Task: estimate the PBE0-D3(BJ) result for the gas-phase reaction Ni(MeCp)2 → Ni(MeCp) + MeCp.
Answer: shortest Ni-C bond to the ligand that leaves, measured in the reactant before dissociation 2.175 angstrom, longest Ni–C distance to the leaving group in the reactant 2.187 angstrom, total Wiberg-Mayer bond order to the leaving ligand 0.89, Bader charge of the leaving ligand in the reactant -0.42 e and vertical electronic dissociation energy (unrelaxed fragments) 380 kJ mol⁻¹

Q: What does r²SCAN on HSE06 geometries give for C(O) in HfO2 [Pca21] (charge +1, spin 1/2, on the O site with 4 Hf at a mean 2.18 Å, about C1 symmetry, nucleus: Hf with 7 O at 2.04 to 2.25 Å, 4.52 Å from the atom with the most spin) (remark: the electron may be partly the host's own)?
A: The atomic spin population (Voronoi partitioning) is 0.005 electrons.

Task: estimate the optB88-vdW//rev-vdW-DF2 result for the reaction WF6(gas) + 3/2 SiH2I2(gas) ⟶ W(solid) + 3/2 SiF4(gas) + 3 HI(gas) (remark: this method missed its lab check, putting depositions too far uphill).
Answer: ΔE_rxn (electronic) -2.75 eV, thermodynamic driving force as ΔG of reaction at 200 °C, each gas at 1 bar -3.97 eV, thermodynamic driving force as ΔG of reaction at 300 °C, each gas at 1 bar -4.20 eV and thermodynamic driving force as ΔG of reaction at 400 °C, each gas at 1 bar -4.43 eV

Task: estimate the LAK on r²SCAN geometries result for an O atom (bonded to 1 In and 3 Zn; 2.94 Å from the defect) at an O vacancy holding two H (charge 0; as two H on metals; the missing O was bonded to 2 In, 1 Ga and 1 Zn; nearest metals Zn at 2.0 Å, Ga at 2.4 Å, In at 2.5 Å, In at 2.5 Å and Ga at 3.3 Å) in a-InGaZnO4 at a low density of 4.75 g/cm³ (remark: such values missed their lab check; a learned potential made the glass).
Answer: NQCC C_Q for ¹⁷O -1.73 MHz